harmonic transition-state theory on optB88-vdW//rev-vdW-DF2 predicts that the reaction Ru(CO)4* → Ru(CO)3* + CO* on Ru/Si-terminated CsCl-type RuSi(110) precovered with 16.5 Ru per nm² (supercell area of 0.97 nm²) (remark: the same calculation in rev-vdW-DF2 missed its lab check on clean surfaces' barriers; the program warned about an electronic state; an adsorbed state may be short-lived; it may split as it lands; may be too fast, as any rise to the separated fragments isn't counted) has a decadic logarithm of the forward rate coefficient in s⁻¹ at 200 °C of 13.0, a decadic logarithm of the forward rate coefficient in s⁻¹ at 300 °C of 12.9 and a decadic logarithm of the forward rate coefficient in s⁻¹ at 400 °C of 12.9.
harmonic transition-state theory on optB88-vdW//rev-vdW-DF2 gives the reaction AlClF2* → AlClF* + F* on Al-terminated Ni2Al3(10-11) (remark: the same calculation in rev-vdW-DF2 missed its lab check on barriers) a decadic logarithm of the forward rate coefficient in s⁻¹ at 200 °C of 7.5, a decadic logarithm of the forward rate coefficient in s⁻¹ at 300 °C of 8.5, a decadic logarithm of the forward rate coefficient in s⁻¹ at 400 °C of 9.2, a log10 of the reverse reaction rate per site in s⁻¹ at unit coverages and 300 °C of 11.2 and a log10 of the reactive sticking coefficient at 300 °C of 0.0.
harmonic transition-state theory on rev-vdW-DF2 gives the SiHI₂–H bond-breaking step SiH₂I₂* → SiHI₂* + H* on Si-terminated NbSi₂(101̄2) with 7.8 CH₃O nm⁻² preadsorbed (supercell area of 1.53 nm²) (remark: this method missed its lab check on clean surfaces' barriers; the surface itself rearranges; it may split as it lands; the barrier may be too high, as the path starts above the reactants' lowest state; the layer rearranges into a higher form than its reference, and a lower one may exist; the barrier may be too low, as DFT didn't follow the whole path) a decadic logarithm of the forward rate coefficient in s⁻¹ at 200 °C of -1.8, a decadic logarithm of the forward rate coefficient in s⁻¹ at 300 °C of 0.8 and a decadic logarithm of the forward rate coefficient in s⁻¹ at 400 °C of 2.6.
harmonic transition-state theory on optB88-vdW//rev-vdW-DF2 predicts that the reaction Cu(acac)* → Cu* + acac* on Al/Cu-terminated η2-CuAl(001) (axes b < c < a) (acac: acetylacetonate) (remark: the same calculation in rev-vdW-DF2 missed its lab check on barriers) has a decadic logarithm of the forward rate coefficient in s⁻¹ at 200 °C of 7.8, a decadic logarithm of the forward rate coefficient in s⁻¹ at 300 °C of 9.1, a decadic logarithm of the forward rate coefficient in s⁻¹ at 400 °C of 9.9 and a log10 of the reverse reaction rate per site in s⁻¹ at unit coverages and 300 °C of 8.0.